Calculated properties

We ran DFT (r2SCAN) on LaMg2Al9(10-11) in R-3m (terminated by a half layer of La, with Al beneath) and found that its surface formation energy is 0.95 J/m^2.